Computed values

the reaction CH3N(C)CHCN(CH2)CH3* → CH3N(C)CHCN(CH)CH3* + H* on Co(0001) by harmonic transition-state theory on r2SCAN+rVV10//rev-vdW-DF2 (remark: the same calculation in rev-vdW-DF2 missed its lab check on barriers) => log₁₀(k_−1/s⁻¹), reverse step, per site with θ = 1 for each reacting adsorbate, T = 300 °C 7.5
loss of one H atom from adsorbed AlHF2 to the Mo(110) surface, leaving AlF2* and H* by harmonic transition-state theory on rev-vdW-DF2 (remark: this method missed its lab check on barriers) => log₁₀(k_−1/s⁻¹), reverse step, per site with θ = 1 for each reacting adsorbate, T = 300 °C 12.9, log10 of the reactive sticking probability at 300 °C 0.0